Calculated properties

| compound | case | theory | aluminum–oxygen distance for the bond that the reaction forms [Å] | Al–O Mayer BO (bond made in the reaction) |
|---|---|---|---|---|
| transition state of the gas-phase ligand exchange Cu(hfac)(cod) + AlH3 → CuH(cod) + AlH2(hfac) | singlet path, step 2 of 2; cod: 1,5-cyclooctadiene, hfac: hexafluoroacetylacetonate | ωB97X-D3(BJ) | 1.80 | 0.73 |